First-principles data

- m-Hf₀.₅Zr₀.₅O₂ (011) slab in vacuum (P21/c, 8 cation layers), Hf/Zr on alternate atomic planes, both surfaces substituted, each with 1 × (3 O → 2 N) per 38 Å² cell: r2SCAN+rVV10 (remark: not checked against measurements) cation interlayer distance d_1,2, counted from the higher-vacuum-level face 1.375 Å, cation interlayer distance d_2,3, counted from the higher-vacuum-level face 2.134 Å, cation interlayer distance d_3,4, counted from the higher-vacuum-level face 1.536 Å, cation interlayer distance d_4,5, counted from the higher-vacuum-level face 2.154 Å, cation interlayer distance d_5,6, counted from the higher-vacuum-level face 1.539 Å, cation interlayer distance d_6,7, counted from the higher-vacuum-level face 2.127 Å
- inward diffusion of H at the Mo(110) surface, the most weakly bound atom of an adsorbed layer of 10.7 H atoms/nm² (6 per cell), with the others left on the surface, from its most stable site on the surface to that up to 2.15 Å deep, no tunneling: r2SCAN+rVV10 + harmonic transition-state theory on rescaled rev-vdW-DF2 geometries and vibrations (remark: not checked against measurements; rough, as the saddle is mainly a motion of other atoms; the saddle leads to a state with another adatom moved) log₁₀(k/s⁻¹) at 200 °C 0.4, log₁₀(k/s⁻¹) at 300 °C 2.6, log₁₀(k/s⁻¹) at 400 °C 4.2
- H₂PO₄⁻-promoted hydrolytic scission of the Si–N bond of the Si3N4 model cluster Si(NH₂)₃-N(SiH₃)₂ in water, plus 3 explicit H2O, etchant conc. 1 M, proceeding associatively: PBE0-D3(BJ)/SMD//B3LYP-D4 (remark: this method missed its lab check; another of the molecules may react from a side branch more easily; a lower path may exist; ωB97M-V's Si-N barriers are far below those from measured etch rates) overall free-energy barrier ΔG‡ (25 °C, largest climb from the reactants or any earlier minimum) 46.0 kJ/mol, log₁₀(k_TST/s⁻¹) per bond (25 °C, [etchant] = 1 M) 4.7
- (111) face of silicon with every top atom singly terminated by hydrogen and a subsequent HF loading of 1.7 nm⁻², recoil ejection of H from the surface, single recoil event of 4.474 eV, outermost H knocked outward at 0° to the surface normal, 1 H-Si bond to the substrate, 1.15 nm² supercell at 0 K: r2SCAN molecular dynamics local moment μ_H (within atomic spheres, t = 1.88 fs) 0.00 μB, local moment μ_H (within atomic spheres, t = 4.05 fs) 0.00 μB, local moment μ_H (within atomic spheres, t = 6.83 fs) 0.22 μB, local moment μ_H (within atomic spheres, t = 10.54 fs) 0.32 μB, local moment μ_H (within atomic spheres, t = 16 fs) 0.36 μB
- gaseous ZnCl2, name: zinc dichloride: binary-encounter-Bethe (BEB) theory on Hartree-Fock orbitals with an ωB97M-V threshold (remark: this method missed its lab check) peak electron-impact total ionization cross section (TICS) 8.82 Å²
- GaAl₃P₄ (space group P-43m, #215), cobalt atom occupying an aluminum lattice site, ordered alloy: r2SCAN with HSE06 band edges (remark: such peaks were too low in GaN; this method missed its lab check on levels) emission peak energy for radiative electron capture in charge state 0 1.30 eV
- Rh_2 cluster on the clean InP(110) surface, lowest-energy motif found, surface reactions not excluded: rev-vdW-DF2 (remark: the same calculation in r2SCAN+rVV10 missed its lab check; an atom lies within the surface; it reacts with the surface, and a lower structure may well be missing) E_b/n relative to isolated adatoms (positive = attractive) 0.46 eV
- amorphous In-Ga oxide (In:Ga = 2:1), O atom (bonded to 2 In and 2 Ga at 1.86 to 2.39 Å), defect-free, quenched sample 4: HSE06 on r2SCAN geometries (remark: such values missed their lab check; a learned potential made the glass) ¹⁷O quadrupole coupling C_Q (eQV_zz/h) -3.92 MHz